crystal, space group, system, method, remark, result
wurtzite gallium(III) nitride, P63mc, "Zn(Ga)–V(N) complex, charge +2, atom: N with 3 Ga at 1.90 to 1.94 Å and 1 Zn at 1.94 Å, 1.9 Å from the defect", r2SCAN meta-GGA, -, QTAIM atomic charge of N in the ground state -1.58 e; change in N Bader charge relative to the perfect crystal 0.03 e
AuAl, P21/m, "Al on Au's site, site of multiplicity 2 and symmetry m, lowest such form found, cell with β = 92°", RPBE + dilute-defect thermodynamics, not checked against measurements, "E_f^eff (300 °C, stoichiometric) 0.68 eV; effective formation energy at 300 °C with 0.2 at.% excess Al -0.01 eV; effective formation energy at 300 °C with 0.2 at.% excess Au 1.80 eV"